First-principles data

- a-Al2O3 on a-InGaZn4O7, Al atom (bonded to 4 O at 1.73 to 1.81 Å; 3.1 Å from the defect's centre; 0.9 Å into the amorphous InGaZn4O7 from the interface) at an O vacancy with added 2 H (charge +4; 1.6 Å into the amorphous Al2O3 from the interface) in a stack: r2SCAN ΔSCF on HSE06 geometries (remark: atoms' shifts narrowly missed their lab check; one small model of the interface; includes a wider rearrangement of the stack; atoms move off their sites; the passivant doesn't stay bonded at the defect; the frozen core made Al's shifts 12% off in test molecules; includes this model's interface dipole) core-level Al 2p binding-energy shift (relative to the mean line inside the amorphous Al2O3 without the defect) 1.08 eV
- amorphous In-Ga-Zn oxide (In:Ga:Zn = 2:1:1), O atom (bonded to 1 In and 2 Ga at 1.89 to 2.09 Å), defect-free, quenched sample 3: LAK on r2SCAN geometries (remark: such values missed their lab check; a learned potential made the glass) quadrupole coupling C_Q of ¹⁷O 3.95 MHz
- an adlayer of NiCp on Ni(111), 1.32 nm² cell: r2SCAN+rVV10//rev-vdW-DF2 (remark: not checked against measurements; its magnetic state may differ from rev-vdW-DF2's) mean formation energy per adsorbate (3.0 per nm², against Ni(s), CH4(g) and H2(g)) 5.75 eV, mean formation energy per adsorbate (3.8 per nm², against Ni(s), CH4(g) and H2(g)) 6.00 eV, mean formation energy per adsorbate (4.5 per nm², against Ni(s), CH4(g) and H2(g)) 6.22 eV, mean formation energy per adsorbate (5.3 per nm², against Ni(s), CH4(g) and H2(g)) 6.55 eV
- polar orthorhombic (Pca21) ZrO2 with Ta on 12.5% of the cation sites and N on 6.25% of the anion sites, stress-free, one quasi-random Zr28Ta4O60N4 cell: r2SCAN+rVV10 effective coordination number of Ta 6.5, mean bond length of Ta 2.065 Å, effective coordination number of Zr 6.7, mean bond length of Zr 2.148 Å, effective coordination number of O 3.3, mean bond length of O 2.136 Å
- beta-strontium disilicide, r2SCAN structure: r2SCAN + Boltzmann transport with a constant mean free path (remark: this method missed its lab check; a component's sign depends on the scattering that is assumed; the bands' parts of the mean Hall coefficient nearly cancel, so unequal scattering could change even its sign) ordinary weak-field Hall coefficient at 295 K (negative if electron-like) (field along a) 1.85 ×10⁻¹⁰ m³/C, ordinary weak-field Hall coefficient at 295 K (negative if electron-like) (field along c) -1.07 ×10⁻¹⁰ m³/C, ordinary weak-field Hall coefficient at 295 K (negative if electron-like) (averaged over directions) 0.877 ×10⁻¹⁰ m³/C
- monoclinic hafnium oxide, Ag interstitial defect, in its lowest form at each charge: DD-r2SCAN (remark: not checked against measurements) relaxation volume (charge +2, Fermi level at the valence band top) 11.2 Å³, relaxation volume (charge +2, Fermi level at the conduction band bottom) 13.7 Å³
- amorphous oxide with a metal composition of In:Ga:Zn = 4:2:3, O atom (bonded to 1 In, 1 Ga and 1 Zn; 3.87 Å from the defect) at an O vacancy holding one H (charge +1; as H on metal; the missing O was bonded to 2 In and 2 Zn; nearest metals Zn at 1.8 Å, Zn at 1.9 Å, In at 2.0 Å, In at 2.6 Å and In at 3.7 Å): r2SCAN meta-GGA (remark: not checked against measurements; a learned potential made the glass; without the cell's charged background, about 0.2 eV higher per unit of positive charge; with the core hole its sign may differ) initial-state O 1s binding-energy shift (relative to its element's mean in the defect-free film) -0.46 eV, initial-state O 1s binding-energy shift (relative to the same atom without the defect) 0.02 eV
- the reaction Ti(CH3CH(CH3)O)4* → Ti(CH3CH(CH3)O)3* + CH3CH(CH3)O* on Si-terminated C49-TiSi2(021) (axes a < c < b): harmonic transition-state theory on r2SCAN+rVV10//rev-vdW-DF2 (remark: the same calculation in rev-vdW-DF2 missed its lab check on barriers) log10 of the forward rate constant in s⁻¹ (200 °C) 9.2, log10 of the forward rate constant in s⁻¹ (300 °C) 9.9, log10 of the forward rate constant in s⁻¹ (400 °C) 10.4, log10 of the backward rate constant in s⁻¹ (300 °C, per site at unit coverages) 1.8, log10 of the reaction probability per collision from the gas (300 °C) 0.0
- reaction Co(tmeda)* → Co* + tmeda* on Al/Co-terminated CoAl(110), tmeda: tetramethylethylenediamine: harmonic transition-state theory on RPBE//rev-vdW-DF2 (remark: may include the slab's own magnetism; the program warned about an electronic state; no saddle was found on the path) log10 of the forward rate constant in s⁻¹ (200 °C) -2.6, log10 of the forward rate constant in s⁻¹ (300 °C) 0.3, log10 of the forward rate constant in s⁻¹ (400 °C) 2.3, log10 of the backward rate constant in s⁻¹ (300 °C, per site at unit coverages) 10.7
- slab model of the orthorhombic Pca21 ZrO2 (011) surface (free-standing, 4 cation layers), polar axis c, with 1 × (OH⁻ added on the positive face and H⁺ added on the negative face) per 38 Å² cell: r2SCAN+rVV10 (remark: not checked against measurements) mean bond length of O bound to 2 cations (at the polarization's negative face) 2.04 Å, mean Bader charge of O bound to 2 cations (at the polarization's negative face) -1.30 e, mean bond length of O bound to 3 cations (at the polarization's negative face) 2.13 Å, mean Bader charge of O bound to 3 cations (at the polarization's negative face) -1.32 e, mean bond length of OH bound to 2 cations (at the polarization's negative face) 2.23 Å, mean Bader charge of OH bound to 2 cations (at the polarization's negative face) -0.72 e
- native oxide of molybdenum, modeled as amorphous MoO3 with 4.1 OH per nm², reaction C2H5O* → C2H4 + OH* at a full inhibitor layer of ethanol (bound by EtOH + OH* → C2H5O* + H2O; 3.4 per nm²), 1.46 nm² cell: HSE06-D3(BJ)//r2SCAN+rVV10 (remark: r2SCAN+rVV10 missed its lab check on layers' densities and losses; from a constrained structure, not a true saddle; one patch of a glass that a learned potential made) activation barrier 1.62 eV
- an isolated pair of neutral Ga and Ru atoms, lowest electronic state found, relative to the separate atoms: scalar-relativistic PBE0 (remark: not checked against measurements) interaction energy (0.3 Å apart) 8590.0 eV, interaction energy (0.35 Å apart) 5763.7 eV, interaction energy (0.4 Å apart) 3990.9 eV, interaction energy (0.45 Å apart) 2872.8 eV, interaction energy (0.5 Å apart) 2096.9 eV, interaction energy (0.6 Å apart) 1094.1 eV
- gas-phase reaction B(NEtMe)3 + H2S → B(NEtMe)2(SH) + HNEtMe: transition-state theory on PBE0-D3(BJ) (remark: not checked against measurements; the barrier from the reactants' complex may be much higher) log10 of the rate per molecule in s⁻¹ under 100 Pa of the co-reactant (200 °C) -5.7, log10 of the rate per molecule in s⁻¹ under 100 Pa of the co-reactant (300 °C) -4.4, log10 of the rate per molecule in s⁻¹ under 100 Pa of the co-reactant (400 °C) -3.4
- CH3CHCHCH2* dissociation to CH2CHCHCH2* + H* at the (10-15) surface of ruthenium: harmonic transition-state theory on RPBE//rev-vdW-DF2 log10 of the forward rate constant in s⁻¹ (200 °C) 11.6, log10 of the forward rate constant in s⁻¹ (300 °C) 11.7, log10 of the forward rate constant in s⁻¹ (400 °C) 11.9, log10 of the backward rate constant in s⁻¹ (300 °C, per site at unit coverages) 7.3
- gas-phase reaction Mo(CH2CHCH2)4 → Mo(CH2CHCH2)3 + CH2CHCH2: a collision-limit estimate on r2SCAN-D4//PBE0-D3(BJ) with Lindemann falloff (remark: not checked against measurements) log10 of an upper bound on the rate constant in s⁻¹ (300 °C, in 100 Pa of N2) 5.7
- gallium nitride, H interstitial defect next to a N vacancy defect, charge +1, spin 1/2, about Cs symmetry, nucleus: H with 2 Ga at 1.79 Å, part of the defect, 2.5 Å from the atom with the most spin: r2SCAN on HSE06 geometries (remark: this charge is never the stable one) isotropic ¹H hyperfine coupling a 127 MHz, axial ¹H hyperfine coupling b (A∥ = a + 2b) 6.23 MHz, net spin on the atom (in its Voronoi cell) 0.152 electrons
- NMe3 adsorbed on bare Cu(111), coverage 1.14 per nm², intact: rev-vdW-DF2 (remark: the same calculation in r2SCAN+rVV10 missed its lab check) adsorption energy (negative if bound) -0.82 eV
- low-density non-crystalline InGaZnO4 (mass density 4.75 g/cm³), O atom (neighbours In at 2.12 Å (which has 5 O), In at 2.19 Å (5 O), In at 2.38 Å (5 O)), defect-free, quenched sample 3, 1 eV broadening, energy scale calibrated to ZnO's measured peak: r2SCAN with a full core hole (remark: such values missed their lab check; a learned potential made the glass) onset of the O K-edge absorption (where the cross-section reaches 0.25 Mb) 530.76 eV, centroid of the O K-edge absorption (over 528 to 548 eV) 537.61 eV, peak energy of the O K-edge absorption (1st of 2 peaks) 532.6 eV, peak energy of the O K-edge absorption (2nd of 2 peaks) 537.1 eV
- zirconium trialuminide (I4/mmm, tetragonal), random substitution of zirconium by aluminum, D023 structure, 2.9 per 100 lattice sites, or 12% of the Zr sites, atoms at rest, averaged over directions: r2SCAN + Kubo-Greenwood on PBEsol geometries (remark: not checked against measurements) residual resistivity 93.4 μΩ cm, residual resistivity per defect concentration 32 μΩ cm per % of sites
- CoSi2(111) (bare, Si-Co-Si termination), C atom (bonded to H, N and C) of intact adsorbed pyrrole, coverage 0.91 per nm²: PBEsol ΔSCF on r2SCAN+rVV10 geometries (remark: not checked against measurements) core-level C 1s binding-energy shift (relative to C bonded to H, N and C in gaseous pyrrole, after adding the adsorbate-free surface's work function) -0.51 eV
- gaseous BO2, name: boron dioxide: CCSD(T)//ωB97X-D3(BJ) adiabatic electron affinity 4.44 eV
- (Sc, F) co-substituted perovskite SrTiO3 (1 Sc on Ti sites and 1 F on O sites per 8 formula units), lowest arrangement found, stress-free, space group Cm, pseudocubic axes a ≤ b ≤ c: DFT-LDA (remark: not checked against measurements; the cell is polar, so this may be a frozen ferroelectric's response; omits the quantum motion that keeps real SrTiO3 non-polar; includes local shifts around the defects) ionic polarization from formal charges 7.8 μC/cm²
- amorphous SiO2 with 4.1 OH per nm², O atom (in C4H10OSi; bonded to C and Si; accepting an H bond from O) of the adsorbed product of the step O-H* + O-Si(nPr)(OMe)2* → (O)2Si(nPr)(OMe)* + MeOH (earlier: Si(nPr)(OMe)3 binds at O-H and loses OMe as MeOH), coverage 0.69 per nm²: r2SCAN on r2SCAN+rVV10 geometries (remark: one small patch, and a learned potential made the glass; the surface is metastable, as it has a lower form; the product may have lower forms) Bader charge of O (ground state) -1.40 e, Bader charge of O (with the core hole, counting its charge) -0.79 e, adsorbate's gain of Bader electrons with the core hole (which overstates the charge transfer) 0.12
- amorphous In-Ga oxide (In:Ga = 1:5), Ga atom (neighbours O at 1.81, 1.85, 1.90 and 2.00 Å; nearest metal Ga at 2.98 Å; 2.03 Å from the defect) at an O vacancy (charge +1; the missing O was bonded to 1 In and 2 Ga; nearest metals Ga at 1.8 Å, Ga at 2.0 Å, In at 2.1 Å, Ga at 3.6 Å and Ga at 3.6 Å): r2SCAN meta-GGA (remark: not checked against measurements; a learned potential made the glass; this method's Ga and In couplings were 30 to 70% too small in two measured radicals; the isotropic part lacks core polarization; this form is never the stable one in HSE06) isotropic ⁶⁹Ga hyperfine coupling 66.7 MHz, principal ⁶⁹Ga hyperfine value (smallest in size) 59.0 MHz, principal ⁶⁹Ga hyperfine value (middle in size) 60.6 MHz, principal ⁶⁹Ga hyperfine value (largest in size) 80.7 MHz